Calculated properties

TiSi2 (space group No. 63), cobalt at the titanium position; DFT (PBEsol) (remark: not checked against measurements); ΔEf relative to the most stable Co site (Ti-rich limit set by E_f = 0 for a native defect) 2.94 eV; ΔEf relative to the most stable Co site (Si-rich limit set by E_f = 0 for a native defect) 0.00 eV; E_f − E_f,min for Co sites at mid-range chemical potentials 1.05 eV
Ni2Si (space group No. 62), cobalt at the silicon position; RPBE (remark: not checked against measurements); ΔEf relative to the most stable Co site (Ni-rich limit set by E_f = 0 for a native defect) 0.32 eV; ΔEf relative to the most stable Co site (Si-rich limit set by E_f = 0 for a native defect) 3.38 eV; E_f − E_f,min for Co sites at mid-range chemical potentials 1.85 eV
VSi2 (space group No. 180), cobalt at the vanadium position; DFT (PBEsol) (remark: not checked against measurements); ΔEf relative to the most stable Co site (V-rich limit set by E_f = 0 for a native defect) 1.09 eV; ΔEf relative to the most stable Co site (Si-rich limit set by E_f = 0 for a native defect) 0.00 eV; E_f − E_f,min for Co sites at mid-range chemical potentials 0.00 eV
NiAl (space group No. 221), cobalt at the aluminum position; RPBE (remark: not checked against measurements); ΔEf relative to the most stable Co site (Ni-rich limit set by E_f = 0 for a native defect) 0.31 eV; ΔEf relative to the most stable Co site (Al-rich limit set by E_f = 0 for a native defect) 2.12 eV; E_f − E_f,min for Co sites at mid-range chemical potentials 1.21 eV